At the rev-vdW-DF2 level, monoclinic Pt3N2H6As6 [P21/c] shows a crystallographic density Dx of 7.75 g/cc.
At the r2SCAN level, CePd4Al8 [I4/mmm] shows a crystallographic density Dx of 6.11 g/cc, an energy above the lowest-energy combination of other phases of 35 meV/atom, an E_coh of 4.51 eV atom⁻¹ and a total density of states (TDOS) at EF of 0.38 per eV per atom.
According to r2SCAN+rVV10, Be3W3H16C4O12 [P-43n] has a crystallographic density Dx of 3.27 g/cc and an E_coh of 4.97 eV atom⁻¹.
At the HSE06 level, monoclinic Hg34Cd2O38 [C2] shows a crystallographic density Dx of 9.54 g/cc.
According to r2SCAN+rVV10, rhombohedral PaAcC2 [R-3m] has a crystallographic density Dx of 10.47 g/cc, an energy above the lowest-energy combination of other phases of 173 meV/atom, an E_coh of 6.75 eV atom⁻¹ and a total density of states (TDOS) at EF of 0.64 per eV per atom.
At the r2SCAN level, HfNiGe [F-43m] shows a crystallographic density Dx of 10.45 g/cc, an energy above the lowest-energy combination of other phases of -103 meV/atom and an E_coh of 5.77 eV atom⁻¹.
According to r2SCAN, orthorhombic BeZn3O4 [Pmn21] has a crystallographic density Dx of 5.41 g/cc, an energy above the lowest-energy combination of other phases of 23 meV/atom and an E_coh of 4.40 eV atom⁻¹.
According to PBEsol, monoclinic NbSbO5 [P21/c] has a crystallographic density Dx of 5.88 g/cc and an energy above the lowest-energy combination of other phases of -22 meV/atom.
According to r2SCAN+rVV10, tetragonal TiHfGe2SbTe [P4/nmm] has a crystallographic density Dx of 8.66 g/cc, an energy above the lowest-energy combination of other phases of 36 meV/atom, an E_coh of 4.77 eV atom⁻¹ and a total density of states (TDOS) at EF of 0.24 per eV per atom.
According to r2SCAN, monoclinic MgCa5Li8Si4N12 [P2/m] has a crystallographic density Dx of 2.84 g/cc, an energy above the lowest-energy combination of other phases of 7 meV/atom and an E_coh of 4.50 eV atom⁻¹.
According to r2SCAN+rVV10, hexagonal W4Ba5O15 [P63/mmc] has a crystallographic density Dx of 8.27 g/cc, an energy above the lowest-energy combination of other phases of 67 meV/atom, an E_coh of 6.47 eV atom⁻¹ and a total density of states (TDOS) at EF of 0.19 per eV per atom.
According to r2SCAN, orthorhombic iron diboride [Pmma] has a crystallographic density Dx of 5.54 g/cc, an energy above the lowest-energy combination of other phases of 89 meV/atom, an E_coh of 5.77 eV atom⁻¹ and a total density of states (TDOS) at EF of 0.35 per eV per atom.
According to r2SCAN, SrTa2O6 [P-31m] has a crystallographic density Dx of 6.98 g/cc, an energy above the lowest-energy combination of other phases of 36 meV/atom and an E_coh of 7.12 eV atom⁻¹.
In experiments on V3O7 (C2/c), the density is 3.61 g/cm³. According to r2SCAN+U, V3O7 [P21/c] has a crystallographic density Dx of 2.88 g/cc and an energy above the lowest-energy combination of other phases of 5 meV/atom.
At the r2SCAN+rVV10 level, TaSb [Fm-3m] (no spin) shows a crystallographic density Dx of 11.42 g/cc, an E_coh of 4.97 eV atom⁻¹ and a total density of states (TDOS) at EF of 0.871 per eV per atom.
According to r2SCAN, hexagonal Ti5Si3C [P63/mcm] has a crystallographic density Dx of 4.50 g/cc, an energy above the lowest-energy combination of other phases of -9 meV/atom, an E_coh of 5.88 eV atom⁻¹ and a total density of states (TDOS) at EF of 0.57 per eV per atom.
At the r2SCAN level, tetragonal Ga11Os25Hf19 [I4] shows a crystallographic density Dx of 16.66 g/cc, an energy above the lowest-energy combination of other phases of 5 meV/atom, an E_coh of 7.07 eV atom⁻¹ and a total density of states (TDOS) at EF of 0.07 per eV per atom.
At the r2SCAN+D4 level, trigonal Hg4Ra5Sb2 [P-3m1] shows a crystallographic density Dx of 7.26 g/cc and a total density of states (TDOS) at EF of 0.438 per eV per atom.
At the r2SCAN level, tetragonal Sn2Pd [P4/mbm] shows a crystallographic density Dx of 8.61 g/cc, an energy above the lowest-energy combination of other phases of 0 meV/atom, an E_coh of 3.88 eV atom⁻¹ and a total density of states (TDOS) at EF of 0.39 per eV per atom.
At the r2SCAN level, monoclinic Bi11InPd6 [Cm] shows a crystallographic density Dx of 11.11 g/cc, an energy above the lowest-energy combination of other phases of 43 meV/atom, an E_coh of 3.09 eV atom⁻¹ and a total density of states (TDOS) at EF of 0.42 per eV per atom.
Measurements on Cu3As (I-43d) find a density of 8.05 g/cm³ (domeykite, 294 K). According to r2SCAN, Cu3As [I-43d] has a crystallographic density Dx of 8.05 g/cc, an energy above the lowest-energy combination of other phases of 7 meV/atom, an E_coh of 3.63 eV atom⁻¹ and a total density of states (TDOS) at EF of 0.20 per eV per atom.
Measurements on GdScO3 (Pnma) find a density of 6.638 g/cm³ (perovskite, from unit-cell volume). At the BEEF-vdW level, orthorhombic gadolinium scandate shows a crystallographic density Dx of 6.44 g/cc.
According to r2SCAN, orthorhombic PdMg6 [Cmcm] has a crystallographic density Dx of 2.91 g/cc, an energy above the lowest-energy combination of other phases of 6 meV/atom, an E_coh of 2.30 eV atom⁻¹ and a total density of states (TDOS) at EF of 0.35 per eV per atom.
Measurements on V3Si (cubic, Pm-3n) find a density of 5.74 g/cm³. According to r2SCAN, V3Si [P42/n] (no spin) has a crystallographic density Dx of 5.63 g/cc, an E_coh of 5.05 eV atom⁻¹ and a total density of states (TDOS) at EF of 0.768 per eV per atom.